Computed values

## α-Al₂O₃(0001), hydroxylated, 15.3 bridging OH groups/nm², reaction O-HfCl3* + H2O → O-HfCl2(OH)* + HCl (co-reactant's ligand exchange; following O-H* + HfCl4 → O-HfCl3* + HCl; the grafted Hf is bonded to one O and two OH of the surface), periodic surface cell, 1.37 nm²
r²SCAN+rVV10 results
ZPE contribution to the surface reaction barrier Ea, referenced to the adsorbed reactant: -0.14 eV
zero-point correction to ETS, with the separated reactants as the zero of energy: -0.05 eV
ΔE_ZPE of adsorption, prior to reaction: 0.09 eV
zero-point vibrational contribution to the energy of reaction, from isolated reactants to isolated products: -0.08 eV

## Ru(0001) clean surface, reaction WF5* → WF4* + F* (further dissociation; following WF6 → WF5* + F*; the grafted W is bonded to three Ru of the surface), periodic surface cell, 1.01 nm²
r²SCAN+rVV10 results
zero-point energy correction to the activation energy: -0.01 eV
zero-point vibrational energy (ZPVE) correction to the reaction energy: -0.02 eV

## α-cristobalite SiO2(101) with 4.9 single silanols per nm², reaction O-Si(SiCl3)Cl2* + NH3 → O-Si(SiCl3)Cl(NH2)* + HCl (co-reactant's ligand exchange; following O-H* + Si2Cl6 → O-Si(SiCl3)Cl2* + HCl; the grafted Si is bonded to one O of the surface; SiCl3 = trichlorosilyl), 1.63 nm² cell
r²SCAN+rVV10 results
remark: the saddle covers only part of the step
ZPE contribution to the surface reaction barrier Ea, referenced to the adsorbed reactant: -0.09 eV
zero-point correction to ETS, with the separated reactants as the zero of energy: 0.10 eV

## hydroxylated monoclinic-phase HfO₂ (1̄11), OH site density 2.3 per nm² terminal plus 2.3 per nm² bridging, reaction O-H* + ZnEt2 → O-ZnEt* + C2H6 (first ligand exchange), periodic surface cell, 1.31 nm²
r²SCAN+rVV10 results
ZPE contribution to the surface reaction barrier Ea, referenced to the adsorbed reactant: -0.11 eV
zero-point correction to ETS, with the separated reactants as the zero of energy: -0.11 eV
ΔE_ZPE of adsorption, prior to reaction: 0.01 eV
zero-point vibrational contribution to the energy of reaction, from isolated reactants to isolated products: 0.00 eV

## clean Si(001)-2×1, strained by +1.5% in its plane, reaction SiH4(g) → SiH3* + H* (dissociative adsorption) at the two atoms of one dimer (bare Si and bare Si), 2.44 nm² cell
r²SCAN+rVV10 results
ZPE contribution to the surface reaction barrier Ea, referenced to the adsorbed reactant: -0.02 eV
zero-point correction to ETS, with the separated reactants as the zero of energy: 0.02 eV
ΔE_ZPE of adsorption, prior to reaction: 0.04 eV
zero-point correction to ΔE_rxn, from the separated reactants to the product: 0.06 eV

## Nb(110) with 3.3×10¹⁴ Br/cm² on its terrace, etch step *NbBr3 + *Br → NbBr4(g) (the Nb is an adatom, and takes Br from the terrace), 1.23 nm^2 surface supercell
r²SCAN+rVV10 results
remark: other bonds change too
ZPE correction to the activation energy: -0.02 eV

## H-covered Ge(110), reaction SiH2Cl2(g) + H* → SiH2Cl* + HCl(g) (exchange with a surface group; the two bonds swap partners) at a surface Ge atom, 1.36 nm² cell
r²SCAN+rVV10 results
ZPE contribution to the surface reaction barrier Ea, referenced to the adsorbed reactant: -0.07 eV
zero-point correction to ETS, with the separated reactants as the zero of energy: -0.06 eV
ΔE_ZPE of adsorption, prior to reaction: 0.01 eV
zero-point vibrational contribution to the energy of reaction, from isolated reactants to isolated products: -0.05 eV

## mixed-dimer (2×4) reconstruction of otherwise bare InP(001), reaction AsH2C(CH3)3(g) + CH3* → AsHC(CH3)3* + CH4(g) (exchange with a surface group; the molecule's H atom bonds to the surface group's C atom, and the rest of the molecule stays on the surface) at a surface In atom, H* on an P next to the site, 2.77 nm² cell
r²SCAN+rVV10 results
ZPE contribution to the surface reaction barrier Ea, referenced to the adsorbed reactant: -0.09 eV
zero-point correction to ETS, with the separated reactants as the zero of energy: -0.08 eV
ΔE_ZPE of adsorption, prior to reaction: 0.01 eV
zero-point vibrational contribution to the energy of reaction, from isolated reactants to isolated products: 0.04 eV

## otherwise H-covered Si(001)-2×1, with its top layer of Ge, reaction B2H6(g) → BH3* + BH3(g) (dissociative adsorption) at the two atoms of one dimer (bare Ge and bare Ge), 2.36 nm² cell
r²SCAN+rVV10 results
remark: the saddle covers only part of the step
ZPE contribution to the surface reaction barrier Ea, referenced to the adsorbed reactant: -0.08 eV
zero-point correction to ETS, with the separated reactants as the zero of energy: -0.05 eV

## Re(0001) with 1.0×10¹⁴ F/cm² on its terrace, etch step *ReF3 + *F → ReF4(g) (the Re is an adatom, and takes F from the terrace), 1.05 nm^2 surface supercell
r²SCAN+rVV10 results
ZPE correction to the activation energy: -0.01 eV

## non-crystalline Si₃N₄ with surface concentrations [NH₂] = 4.3 nm⁻² and [NH] = 4.3 nm⁻², etch step (*N)3SiF + HF(g) + NH3(g) → (*N)2SiF2 + *NH + NH3(g) (HF breaking the Si-N back bond, with NH3 as the proton's relay), attack on the 1.73 Å bond of the Si with pre-reaction bonds to F (1.60 Å) and N (1.73, 1.76, 1.78 Å), in a cell of 1.16 nm²
r²SCAN+rVV10 results
remark: one patch of a glass that a learned potential made; one site of one small amorphous model; other bonds change too; the surface is metastable, as it has a lower form
zero-point contribution to the activation barrier measured from the adsorbed reactant: 0.02 eV
ZPE correction to ETS (referenced to the separated reactants): 0.17 eV

## clean α-MoO₃(010), ligand transfer O* + SF4 → O-SF3* + F*, which hands F to a top Mo atom (originally bonded to 6 O), 1.29 nm^2 surface supercell
r²SCAN+rVV10 results
remark: the slab may be too thin
zero-point energy contribution to the activation energy from the adsorbed state: 0.00 eV
ZPE(TS) − ZPE(separated reactants): 0.02 eV
zero-point vibrational energy correction to the adsorption energy before reaction: 0.02 eV
change in zero-point energy from the separated reactants to the product: 0.03 eV

## hydroxylated rutile SnO₂(110) at terminal and bridging OH coverages of 4.7 and 4.7 per nm², reaction (O)2Sn(NMe2)2* + H2O → (O)2Sn(NMe2)(OH)* + HNMe2 (co-reactant's ligand exchange; following O-H* + Sn(NMe2)4 → O-Sn(NMe2)3* + HNMe2 and then O-H* + O-Sn(NMe2)3* → (O)2Sn(NMe2)2* + HNMe2; the grafted Sn is bonded to two O of the surface), periodic surface cell, 1.29 nm²
r²SCAN+rVV10 results
remark: sensitive to the slab's thickness; the starting fragment isn't quite the equation's
ZPE contribution to the surface reaction barrier Ea, referenced to the adsorbed reactant: -0.12 eV
zero-point correction to ETS, with the separated reactants as the zero of energy: 0.01 eV
ΔE_ZPE of adsorption, prior to reaction: 0.13 eV
zero-point vibrational contribution to the energy of reaction, from isolated reactants to isolated products: 0.05 eV

## otherwise hydrogen-terminated Si(001) 2x1 surface, reaction SiHCl3(g) → SiHCl2* + Cl* (dissociative adsorption; SiHCl2 goes to the C atom and Cl to the Si atom) at the two atoms of one dimer (bare Si and bare C), periodic surface cell, 2.36 nm²
r²SCAN+rVV10 results
ZPE contribution to the surface reaction barrier Ea, referenced to the adsorbed reactant: -0.01 eV
zero-point correction to ETS, with the separated reactants as the zero of energy: 0.00 eV
ΔE_ZPE of adsorption, prior to reaction: 0.01 eV
zero-point correction to ΔE_rxn, from the separated reactants to the product: 0.04 eV

## CaF2(111), ligand transfer F* + SiCl4 → Cl* + SiFCl3, which hands Cl to a top Ca atom (originally bonded to 7 F), 1.52 nm² cell
r²SCAN+rVV10 results
zero-point energy contribution to the activation energy from the adsorbed state: 0.00 eV
ZPE(TS) − ZPE(separated reactants): 0.03 eV
zero-point vibrational energy correction to the adsorption energy before reaction: 0.03 eV
difference in zero-point vibrational energy between the separated products and the separated reactants: 0.02 eV

## W(110) with 3.5 F per nm² on its terrace, etch step *WF3 + *F → WF4(g) (the W is an adatom, and takes F from the terrace), 1.13 nm² cell
r²SCAN+rVV10 results
ZPE correction to the activation energy: -0.02 eV

## ZrO₂(1̄11) (monoclinic, fluorinated surface, 18.0 F/nm²), ligand transfer F* + Hacac → acac* + HF, which hands acac to a top Zr atom (originally bonded to 5 F and 3 O), 1.33 nm^2 surface supercell
r²SCAN+rVV10 results
remark: the starting site has a lower form; the surface is metastable, as it has a lower form
zero-point energy contribution to the activation energy from the adsorbed state: -0.06 eV
ZPE(TS) − ZPE(separated reactants): 0.03 eV
zero-point vibrational energy correction to the adsorption energy before reaction: 0.09 eV

## Pt(111) with 8.4 F per nm² on its terrace, etch step *PtF4 + *F → PtF5(g) (the Pt is an adatom, and takes F from the terrace), 1.07 nm² cell
r²SCAN+rVV10 results
remark: its electronic state is in doubt
ZPE correction to the activation energy: -0.01 eV

## otherwise H-covered diamond(001)-2×1, reaction H(g) + CH3* → CH2* + H2(g) (abstraction by a radical) at a surface C atom, H* on an C next to the site, 1.01 nm² cell
r²SCAN+rVV10 results
ZPE contribution to the surface reaction barrier Ea, referenced to the adsorbed reactant: -0.08 eV
zero-point correction to ETS, with the separated reactants as the zero of energy: -0.06 eV
ΔE_ZPE of adsorption, prior to reaction: 0.03 eV
zero-point vibrational contribution to the energy of reaction, from isolated reactants to isolated products: -0.12 eV

## adsorbate-free Si(001)-2×1 with one Sn atom on the nearest crystallographically similar top site not bonded to the site, reaction SiH3CH3(g) → SiH2CH3* + H* (dissociative adsorption) at the two atoms of one dimer (bare Si and bare Si), periodic surface cell, 2.36 nm²
r²SCAN+rVV10 results
ZPE contribution to the surface reaction barrier Ea, referenced to the adsorbed reactant: -0.01 eV
zero-point correction to ETS, with the separated reactants as the zero of energy: 0.01 eV
ΔE_ZPE of adsorption, prior to reaction: 0.02 eV
zero-point correction to ΔE_rxn, from the separated reactants to the product: 0.04 eV

## GaAs (110) surface, otherwise clean, reaction PH2* → PH* + H* (decomposition of an adsorbed fragment; the group's H moves to a surface As atom that is three or more bonds from its site, and its P atom bonds to a surface Ga atom that is two bonds from its site) at two bonded surface atoms (Ga-PH2 and As-H), periodic surface cell, 1.35 nm²
r²SCAN+rVV10 results
zero-point energy correction to the activation energy: -0.07 eV
zero-point vibrational energy (ZPVE) correction to the reaction energy: -0.03 eV

## pristine (101̄0) facet of hexagonal wurtzite ZnO, etch step COF2(g) → COF (on 1 O and 1 Zn) + F (on 2 Zn) (COF2 breaking its C-F bond), supercell cross-section 1.34 nm²
r²SCAN+rVV10 results
remark: the path starts from an adduct; the saddle covers only a later part of the step
zero-point contribution to the activation barrier measured from the adsorbed reactant: -0.02 eV

## β-ZrF₄ (100) facet, ligand transfer F* + Hhfac → hfac* + HF, which hands hfac to a top Zr atom (originally bonded to 6 F), 1.54 nm^2 surface supercell
r²SCAN+rVV10 results
zero-point energy contribution to the activation energy from the adsorbed state: -0.09 eV
ZPE(TS) − ZPE(separated reactants): -0.07 eV
zero-point vibrational energy correction to the adsorption energy before reaction: 0.02 eV
difference in zero-point vibrational energy between the separated products and the separated reactants: -0.09 eV

## Rh(111) with 9.1×10¹⁴ F/cm² on its terrace, etch step *RhF3 + *F → RhF4(g) (the Rh is an adatom, and takes F from the terrace), 0.99 nm^2 surface supercell
r²SCAN+rVV10 results
remark: r2SCAN+rVV10's magnetism here may be an artefact
ZPE correction to the activation energy: -0.01 eV

## clean Si(001)-2×1, with one Ga atom in the nearest like top site that isn't bonded to the site, reaction AsH3(g) → AsH2* + H* (dissociative adsorption) at the two atoms of one dimer (bare Si and bare Si), 2.36 nm² cell
r²SCAN+rVV10 results
ZPE contribution to the surface reaction barrier Ea, referenced to the adsorbed reactant: -0.08 eV
zero-point correction to ETS, with the separated reactants as the zero of energy: -0.01 eV
ΔE_ZPE of adsorption, prior to reaction: 0.07 eV
zero-point correction to ΔE_rxn, from the separated reactants to the product: 0.07 eV

## otherwise clean Ge(001)-2×1, with one C atom as the first atom's partner in its dimer, reaction Cl* + H* → HCl(g) (recombinative desorption) at neighbouring atoms of two dimers in one row (Ge-Cl and Ge-H), 2.56 nm² cell
r²SCAN+rVV10 results
zero-point energy correction to the activation energy: -0.09 eV
zero-point energy correction to the reaction energy to the separated products: -0.05 eV